Simulation summary

- intermetallic Sc5HfGa3 (space group P6_3/mcm): r2SCAN meta-GGA Bader partial charge averaged over Sc sites 1.25 e, Bader partial charge averaged over Hf sites 0.50 e, Bader partial charge averaged over Ga sites -2.25 e
- ThCo9Si2 (thorium cobalt silicide) (space group I4_1/amd): r2SCAN meta-GGA modulus of the Th atomic spin moment with SO coupling 0.23 Bohr magnetons, modulus of the Co atomic spin moment with SO coupling 1.58 Bohr magnetons, total spin magnetic moment with spin-orbit coupling 12.59 μB per formula unit
- Na2TlSbS4 (space group P-42_1c): r2SCAN+rVV10 shifted to the HSE06 gap direct optical absorption onset E_onset at 1 μm⁻¹ 2.93 eV, calculated absorption onset relative to the band gap 0.22 eV, direct optical absorption onset E_onset at 10 μm⁻¹ 3.07 eV, α at 589 nm (direct transitions only) 0.00 per μm, ideal solar conversion efficiency of a 0.5 micron thick PV cell without phonon-assisted absorption 4.9 %
- La3AgIn3Ge2 (lanthanum silver indium germanide) (space group P-62m): r2SCAN meta-GGA reflectance dip wavelength 520 nm, minimum reflectance of the dip 53 %
- KGe2Cl5 (space group I4/mcm): r2SCAN+rVV10 Ge quadrupolar coupling magnitude 68.9 MHz, Ge NQR frequency ν_NQR (highest line) 11.2 MHz
- intermetallic La2NiGa2 (space group C2/m): r2SCAN meta-GGA (remark: metallic, and in good metals electrons carry most of the heat) Pugh's ratio B/G 4.15, longitudinal wave velocity 3.45 km s⁻¹, vt 1.48 km s⁻¹, average sound speed v_avg 1.67 km s⁻¹, characteristic Debye temperature Θ 172 K, κ_min 0.43 W/mK
- Cu2ZrTe3 (copper zirconium telluride) (space group P2_1/m): r2SCAN+rVV10 intensity reflection coefficient at 450 nm 39 %, intensity reflection coefficient at 550 nm 39 %, intensity reflection coefficient at 633 nm 38 %, intensity reflection coefficient at 650 nm 37 %
- BaBi2As2 (barium bismuth arsenide) (space group R-3m): r2SCAN+rVV10 D(EF) 0.29 per eV per atom
- SrCaZnSbAs (space group Cmc2_1): r2SCAN+rVV10 Zn–As nearest-neighbor distance 2.57 Å, Zn–Sb nearest-neighbor distance 2.83 Å, Ca–As nearest-neighbor distance 2.94 Å, Sr–As nearest-neighbor distance 3.03 Å
- Ba3Y4O9 (barium yttrium oxide) (space group R32): r2SCAN meta-GGA m* of holes parallel to the (001) plane 6.5 m_e, c-axis hole mass mh,c 3.0 m_e
- K2RuBr2Cl4 (space group Fmmm): r2SCAN+rVV10 shifted to the HSE06 gap refractive index for 589 nm light polarised parallel to the a-axis 2.31, refractive index at 589 nm for light polarized along b 2.03, c-axis refractive index at 589 nm 2.26
- pyrochlore In2Ir2O7: r2SCAN meta-GGA Re(ε) at 633 nm 5.6, imaginary part of the dielectric constant at a wavelength of 633 nm 0.09
- TcBr3 (technetium(III) bromide) (space group Pmmn): r2SCAN + spin-orbit coupling orbital moment μL of Tc for spins parallel to [0.11 1 0] 0.025 Bohr magnetons, technetium orbital moment m_orb for S ∥ c 0.025 Bohr magnetons
- HgFeNpO6 (space group P42nm): HSE06 hybrid DFT calculated VBM–CBM gap 2.04 eV
- RuSbO4 (space group P2_1/c): r2SCAN meta-GGA atomic volume 11.3 Å3/atom
- KLi2SbS4 (space group I-42m), Sb-121 Moessbauer spectrometry: r2SCAN meta-GGA antimony isomer shift referenced to InSb 2.67 mm/s, e²qQ for Sb 0.37 mm/s, principal EFG component Vzz at the Sb site -0.84 ×10²¹ V/m², EFG asymmetry (Sb) 0.00